r2SCAN + SOC gives electrons in Rb2ZnI4 [P21/m] a Seebeck coefficient at 600 K and a carrier concentration of 1e+18 cm⁻³ of -541 μV/K, a Seebeck coefficient at 600 K and a carrier concentration of 1e+19 cm⁻³ of -346 μV/K, a Seebeck coefficient at 600 K and a carrier concentration of 1e+20 cm⁻³ of -174 μV/K and a Seebeck coefficient at 600 K and a carrier concentration of 1e+21 cm⁻³ of -35 μV/K.
HSE06 + SOC predicts that CB electrons in trigonal ordered Mg0.5Zn0.5O [P3m1] has a Seebeck coefficient at 600 K and a carrier concentration of 1e+18 cm⁻³ of -429 μV/K, a Seebeck coefficient at 600 K and a carrier concentration of 1e+19 cm⁻³ of -236 μV/K and a Seebeck coefficient at 600 K and a carrier concentration of 1e+20 cm⁻³ of -83 μV/K.
r2SCAN + SOC predicts that electrons in HfZr2Se6 [P-3m1] (remark: The undoped crystal's own electrons and holes change the coefficient by 10 μV/K or more up to 10¹⁹ per cm³ at 600 K and up to 10¹⁹ at 900 K, and the second set's often at heavier doping and lower temperature too. Those values hang on the gap, and on giving electrons and holes the same relaxation time. r2SCAN usually makes a gap too narrow. HSE06 gives these bands a gap of 0.82 eV) has a Seebeck coefficient at 600 K and a carrier concentration of 1e+18 cm⁻³ of -269 μV/K, a Seebeck coefficient at 600 K and a carrier concentration of 1e+19 cm⁻³ of -455 μV/K, a Seebeck coefficient at 600 K and a carrier concentration of 1e+20 cm⁻³ of -273 μV/K and a Seebeck coefficient at 600 K and a carrier concentration of 1e+21 cm⁻³ of -110 μV/K.
r2SCAN + SOC predicts that hole transport in rock-salt LaP (remark: The undoped crystal's own electrons and holes change the coefficient by 10 μV/K or more up to 10¹⁹ per cm³ at 300 K, up to 10²⁰ at 600 K and up to 10²⁰ at 900 K, and the second set's often at heavier doping and lower temperature too. Those values, of which some even have their sign reversed, hang on the gap, and on giving electrons and holes the same relaxation time. r2SCAN usually makes a gap too narrow. HSE06 gives these bands a gap of 0.07 eV) has a Seebeck coefficient at 600 K and a carrier concentration of 1e+18 cm⁻³ of -62 μV/K, a Seebeck coefficient at 600 K and a carrier concentration of 1e+19 cm⁻³ of -23 μV/K, a Seebeck coefficient at 600 K and a carrier concentration of 1e+20 cm⁻³ of 183 μV/K and a Seebeck coefficient at 600 K and a carrier concentration of 1e+21 cm⁻³ of 120 μV/K.